cubic Ag5La (F-43m), point defect N_i[0], La-rich environment, 24 atoms per supercell by LDA (remark: doubtful: it includes the strain energy of another functional's geometry) → defect formation enthalpy ΔH_f 0.26 eV
Cr2Rh3Zn (P4/mmm), (101) surface, 11.3 Å film by optB86b-vdW (remark: doubtful) → total magnetic moment per atom 0.41 μ_B/atom